Calculated properties

LDA predicts that a neutral Se vacancy in NpAsSe in P4/nmm (24-atom cell, from the pure elements) (remark: doubtful: it includes the strain energy of another functional's geometry) has a formation energy of 4.03 eV.
MS-PBEl predicts that the neutral Cr vacancy in CrO2Sn in R-3m (28-atom cell, from the pure elements) (remark: doubtful: it includes the strain energy of another functional's geometry) has a formation energy of 4.66 eV.